{"formula": "Sc5Pt2", "sg": "Ibam, #72", "xc": "r2SCAN", "transport spin polarisation P_t (negative for minority spin) [%]": 0.0, "minimum plasma energy ħω_p over all directions [eV]": 1.64, "highest Drude plasma frequency along any direction [eV]": 2.34, "resistivity–mean free path product [10⁻¹⁶ Ω m²]": 24.7, "ρ × λ (best axis) [10⁻¹⁶ Ω m²]": 17.5, "ρ_0λ along the worst transport axis [10⁻¹⁶ Ω m²]": 32.2}
{"formula": "Nb2Se", "sg": "P4/nmm, #129", "xc": "r2SCAN", "transport spin polarisation P_t (negative for minority spin) [%]": 0.0}
{"formula": "ScRe2", "sg": "P63/mmc", "xc": "r2SCAN+rVV10", "transport spin polarisation P_t (negative for minority spin) [%]": 0.0, "root-mean-square band velocity at E_F [10⁵ m/s]": 4.26, "minimum plasma energy ħω_p over all directions [eV]": 4.00, "resistivity–mean free path product [10⁻¹⁶ Ω m²]": 12.4, "ρ × λ (best axis) [10⁻¹⁶ Ω m²]": 9.8, "ρ_0λ along the worst transport axis [10⁻¹⁶ Ω m²]": 14.2}
{"formula": "La4RuPb2", "sg": "I-42d, #122", "xc": "r2SCAN", "transport spin polarisation P_t (negative for minority spin) [%]": 0.0, "minimum plasma energy ħω_p over all directions [eV]": 1.51, "highest Drude plasma frequency along any direction [eV]": 1.55, "resistivity–mean free path product [10⁻¹⁶ Ω m²]": 39.7, "ρ × λ (best axis) [10⁻¹⁶ Ω m²]": 39.3, "ρ_0λ along the worst transport axis [10⁻¹⁶ Ω m²]": 40.0}
{"formula": "YZn5", "sg": "P6/mmm, #191", "xc": "r2SCAN+rVV10", "transport spin polarisation P_t (negative for minority spin) [%]": 0.0, "root-mean-square band velocity at E_F [10⁵ m/s]": 7.78, "minimum plasma energy ħω_p over all directions [eV]": 5.02, "resistivity–mean free path product [10⁻¹⁶ Ω m²]": 14.4, "ρ × λ (best axis) [10⁻¹⁶ Ω m²]": 13.1, "ρ_0λ along the worst transport axis [10⁻¹⁶ Ω m²]": 15.2}
{"formula": "Sr3Hg6Cd5Te2", "sg": "R-3m, #166", "xc": "r2SCAN+rVV10", "transport spin polarisation P_t (negative for minority spin) [%]": 0.0, "root-mean-square band velocity at E_F [10⁵ m/s]": 8.47, "resistivity–mean free path product [10⁻¹⁶ Ω m²]": 24.0, "ρ × λ (best axis) [10⁻¹⁶ Ω m²]": 16.2, "highest Drude plasma frequency along any direction [eV]": 5.29, "plasma frequency anisotropy (ω_p,max − ω_p,min) [eV]": 4.62}
{"formula": "V3Sn", "sg": "Pm-3n", "xc": "r2SCAN", "transport spin polarisation P_t (negative for minority spin) [%]": 0.0, "minimum plasma energy ħω_p over all directions [eV]": 0.48, "highest Drude plasma frequency along any direction [eV]": 0.48, "resistivity–mean free path product [10⁻¹⁶ Ω m²]": 252.3, "ρ × λ (best axis) [10⁻¹⁶ Ω m²]": 252.3, "ρ_0λ along the worst transport axis [10⁻¹⁶ Ω m²]": 252.3}
{"formula": "Cs2Ni3As3", "sg": "P-6m2, #187", "xc": "r2SCAN+rVV10", "transport spin polarisation P_t (negative for minority spin) [%]": 0.0, "root-mean-square band velocity at E_F [10⁵ m/s]": 3.02, "minimum plasma energy ħω_p over all directions [eV]": 0.70, "resistivity–mean free path product [10⁻¹⁶ Ω m²]": 25.2, "ρ × λ (best axis) [10⁻¹⁶ Ω m²]": 9.3, "ρ_0λ along the worst transport axis [10⁻¹⁶ Ω m²]": 167.1}
{"formula": "CaPdN", "sg": "P4/mmm, #123", "xc": "r2SCAN+rVV10", "transport spin polarisation P_t (negative for minority spin) [%]": 0.0, "root-mean-square band velocity at E_F [10⁵ m/s]": 5.25, "minimum plasma energy ħω_p over all directions [eV]": 1.93, "resistivity–mean free path product [10⁻¹⁶ Ω m²]": 11.5, "ρ × λ (best axis) [10⁻¹⁶ Ω m²]": 4.3, "ρ_0λ along the worst transport axis [10⁻¹⁶ Ω m²]": 66.7}
{"formula": "SrPd3B2", "sg": "P6/mmm, #191", "xc": "r2SCAN", "transport spin polarisation P_t (negative for minority spin) [%]": 0.0}
{"formula": "W2Tc2Al11", "sg": "P-1, #2", "xc": "r2SCAN", "transport spin polarisation P_t (negative for minority spin) [%]": 0.0, "minimum plasma energy ħω_p over all directions [eV]": 1.27, "highest Drude plasma frequency along any direction [eV]": 2.57, "resistivity–mean free path product [10⁻¹⁶ Ω m²]": 59.7, "ρ × λ (best axis) [10⁻¹⁶ Ω m²]": 35.3, "ρ_0λ along the worst transport axis [10⁻¹⁶ Ω m²]": 102.2}
{"formula": "Nb13Pt3", "sg": "Fm-3", "xc": "r2SCAN", "transport spin polarisation P_t (negative for minority spin) [%]": 0.0, "minimum plasma energy ħω_p over all directions [eV]": 2.52, "highest Drude plasma frequency along any direction [eV]": 2.52, "resistivity–mean free path product [10⁻¹⁶ Ω m²]": 19.1, "ρ × λ (best axis) [10⁻¹⁶ Ω m²]": 19.1, "ρ_0λ along the worst transport axis [10⁻¹⁶ Ω m²]": 19.1}
{"formula": "Zr3Ru3SiAs2", "sg": "P-62m, #189", "xc": "r2SCAN", "transport spin polarisation P_t (negative for minority spin) [%]": 0.0}
{"formula": "Ti2CSb2", "sg": "P-3m1, #164", "xc": "r2SCAN+rVV10", "transport spin polarisation P_t (negative for minority spin) [%]": 0.0, "root-mean-square band velocity at E_F [10⁵ m/s]": 6.67, "minimum plasma energy ħω_p over all directions [eV]": 1.12, "resistivity–mean free path product [10⁻¹⁶ Ω m²]": 14.8, "ρ × λ (best axis) [10⁻¹⁶ Ω m²]": 10.2, "ρ_0λ along the worst transport axis [10⁻¹⁶ Ω m²]": 166.8}
{"formula": "Hf4H3", "sg": "R-3m, #166", "xc": "r2SCAN", "transport spin polarisation P_t (negative for minority spin) [%]": 0.0, "minimum plasma energy ħω_p over all directions [eV]": 0.69, "highest Drude plasma frequency along any direction [eV]": 4.10, "resistivity–mean free path product [10⁻¹⁶ Ω m²]": 19.3, "ρ × λ (best axis) [10⁻¹⁶ Ω m²]": 13.1, "ρ_0λ along the worst transport axis [10⁻¹⁶ Ω m²]": 385.4}
{"formula": "1T-molybdenum disulfide", "xc": "r2SCAN+rVV10", "transport spin polarisation P_t (negative for minority spin) [%]": 0.0, "root-mean-square band velocity at E_F [10⁵ m/s]": 4.46, "minimum plasma energy ħω_p over all directions [eV]": 1.96, "resistivity–mean free path product [10⁻¹⁶ Ω m²]": 21.0, "ρ × λ (best axis) [10⁻¹⁶ Ω m²]": 16.0, "ρ_0λ along the worst transport axis [10⁻¹⁶ Ω m²]": 55.3}
{"formula": "3R-tantalum disulfide", "sg": "R3m, #160", "xc": "r2SCAN+rVV10", "transport spin polarisation P_t (negative for minority spin) [%]": 17, "root-mean-square band velocity at E_F [10⁵ m/s]": 2.54, "minimum plasma energy ħω_p over all directions [eV]": 0.51, "resistivity–mean free path product [10⁻¹⁶ Ω m²]": 26.9, "ρ × λ (best axis) [10⁻¹⁶ Ω m²]": 18.3, "ρ_0λ along the worst transport axis [10⁻¹⁶ Ω m²]": 408.3}
{"formula": "MgTiH4", "sg": "R-3m", "xc": "r2SCAN", "transport spin polarisation P_t (negative for minority spin) [%]": 0.0}
{"formula": "Zr2Rh", "sg": "P6222", "xc": "PBEsol", "transport spin polarisation P_t (negative for minority spin) [%]": 0.0}
{"formula": "CaTc2P2", "sg": "I4/mmm, #139", "xc": "PBEsol", "transport spin polarisation P_t (negative for minority spin) [%]": 0.0}
{"formula": "Sr3Cu4P4F2", "sg": "I4/mmm, #139", "xc": "r2SCAN", "transport spin polarisation P_t (negative for minority spin) [%]": 0.0, "minimum plasma energy ħω_p over all directions [eV]": 0.25, "highest Drude plasma frequency along any direction [eV]": 3.36, "resistivity–mean free path product [10⁻¹⁶ Ω m²]": 28.5, "ρ × λ (best axis) [10⁻¹⁶ Ω m²]": 19.1, "root-mean-square band velocity at E_F [10⁵ m/s]": 3.83}
{"formula": "LaH (lanthanum monohydride)", "sg": "R-3m, #166", "xc": "r2SCAN+rVV10", "transport spin polarisation P_t (negative for minority spin) [%]": -27, "root-mean-square band velocity at E_F [10⁵ m/s]": 3.62, "minimum plasma energy ħω_p over all directions [eV]": 3.00, "resistivity–mean free path product [10⁻¹⁶ Ω m²]": 19.3, "ρ × λ (best axis) [10⁻¹⁶ Ω m²]": 17.7, "ρ_0λ along the worst transport axis [10⁻¹⁶ Ω m²]": 20.3}
{"formula": "PdIn2", "sg": "I4/mcm, #140", "xc": "r2SCAN+rVV10", "transport spin polarisation P_t (negative for minority spin) [%]": 0.0, "root-mean-square band velocity at E_F [10⁵ m/s]": 9.48, "minimum plasma energy ħω_p over all directions [eV]": 5.86, "resistivity–mean free path product [10⁻¹⁶ Ω m²]": 11.3, "ρ × λ (best axis) [10⁻¹⁶ Ω m²]": 10.6, "ρ_0λ along the worst transport axis [10⁻¹⁶ Ω m²]": 13.0}
{"formula": "Y3Co3Si7", "sg": "Amm2, #38", "xc": "r2SCAN", "transport spin polarisation P_t (negative for minority spin) [%]": 0.0, "minimum plasma energy ħω_p over all directions [eV]": 2.05, "highest Drude plasma frequency along any direction [eV]": 4.05, "resistivity–mean free path product [10⁻¹⁶ Ω m²]": 18.0, "ρ × λ (best axis) [10⁻¹⁶ Ω m²]": 13.2, "ρ_0λ along the worst transport axis [10⁻¹⁶ Ω m²]": 43.9}
{"formula": "LiIrZn2", "sg": "Fm-3m, #225", "xc": "r2SCAN", "transport spin polarisation P_t (negative for minority spin) [%]": 0.0, "minimum plasma energy ħω_p over all directions [eV]": 7.05, "highest Drude plasma frequency along any direction [eV]": 7.05, "resistivity–mean free path product [10⁻¹⁶ Ω m²]": 10.0, "ρ × λ (best axis) [10⁻¹⁶ Ω m²]": 10.0, "ρ_0λ along the worst transport axis [10⁻¹⁶ Ω m²]": 10.0}
{"formula": "BaBi3", "sg": "Pm-3m, #221", "xc": "r2SCAN+rVV10", "transport spin polarisation P_t (negative for minority spin) [%]": 0.0}
{"formula": "YPdGe2", "sg": "Immm, #71", "xc": "r2SCAN", "transport spin polarisation P_t (negative for minority spin) [%]": 0.0, "minimum plasma energy ħω_p over all directions [eV]": 2.54, "highest Drude plasma frequency along any direction [eV]": 4.31, "resistivity–mean free path product [10⁻¹⁶ Ω m²]": 21.7, "ρ × λ (best axis) [10⁻¹⁶ Ω m²]": 16.1, "ρ_0λ along the worst transport axis [10⁻¹⁶ Ω m²]": 36.2}
{"formula": "Ti2CoGa8", "sg": "P4/mmm, #123", "xc": "r2SCAN", "transport spin polarisation P_t (negative for minority spin) [%]": 0.0, "minimum plasma energy ħω_p over all directions [eV]": 2.85, "highest Drude plasma frequency along any direction [eV]": 5.17, "resistivity–mean free path product [10⁻¹⁶ Ω m²]": 14.8, "resistivity–mean free path product along the most favorable axis [10⁻¹⁶ Ω m²]": 11.6, "ρ_0λ along the worst transport axis [10⁻¹⁶ Ω m²]": 33.2}
{"formula": "TaPdSi", "sg": "Pnma, #62", "xc": "r2SCAN", "transport spin polarisation P_t (negative for minority spin) [%]": 0.0, "minimum plasma energy ħω_p over all directions [eV]": 2.53, "highest Drude plasma frequency along any direction [eV]": 2.98, "resistivity–mean free path product [10⁻¹⁶ Ω m²]": 19.2, "ρ × λ (best axis) [10⁻¹⁶ Ω m²]": 16.9, "ρ_0λ along the worst transport axis [10⁻¹⁶ Ω m²]": 23.3}
{"formula": "Li5Pt2", "sg": "P4/mbm, #127", "xc": "r2SCAN+rVV10", "transport spin polarisation P_t (negative for minority spin) [%]": 0.0, "root-mean-square band velocity at E_F [10⁵ m/s]": 8.00, "minimum plasma energy ħω_p over all directions [eV]": 3.30, "resistivity–mean free path product [10⁻¹⁶ Ω m²]": 14.3, "ρ × λ (best axis) [10⁻¹⁶ Ω m²]": 6.8, "ρ_0λ along the worst transport axis [10⁻¹⁶ Ω m²]": 31.6}
{"formula": "Pa14Ni8Cu42Al", "sg": "P-6, #174", "xc": "r2SCAN", "transport spin polarisation P_t (negative for minority spin) [%]": 0.0, "minimum plasma energy ħω_p over all directions [eV]": 0.88, "highest Drude plasma frequency along any direction [eV]": 0.98, "resistivity–mean free path product [10⁻¹⁶ Ω m²]": 52.0, "ρ × λ (best axis) [10⁻¹⁶ Ω m²]": 47.2, "ρ_0λ along the worst transport axis [10⁻¹⁶ Ω m²]": 54.7}
{"formula": "AgTe2", "sg": "P-3m1, #164", "xc": "r2SCAN+rVV10", "transport spin polarisation P_t (negative for minority spin) [%]": 0.0, "root-mean-square band velocity at E_F [10⁵ m/s]": 10.19, "minimum plasma energy ħω_p over all directions [eV]": 6.50, "resistivity–mean free path product [10⁻¹⁶ Ω m²]": 11.1, "ρ × λ (best axis) [10⁻¹⁶ Ω m²]": 9.3, "ρ_0λ along the worst transport axis [10⁻¹⁶ Ω m²]": 12.2}